Simulation summary

Within LAK on r²SCAN geometries, an O atom (bonded to 3 Ga; 2.64 Å from the defect) at an O vacancy (charge +2; the missing O was bonded to 1 In, 2 Ga and 1 Zn; nearest metals Ga at 2.3 Å, In at 2.4 Å, Ga at 2.5 Å, Ga at 2.8 Å and Zn at 2.9 Å) in amorphous form of InGaZnO$_{4}$ (remark: such values missed their lab check; a learned potential made the glass) is found to have a quadrupole coupling C_Q of ¹⁷O of 5.57 MHz.